Task: estimate the r2SCAN result for O segregated at the Σ7 (321)[-111] symmetric tilt grain boundary in fcc Cu (one solute atom per 0.96 nm²) (remark: not checked against measurements).
Answer: solute energy at the most stable free-surface site on either side of the fracture, relative to interstitial solution in bulk Cu (negative = segregates) -2.06 eV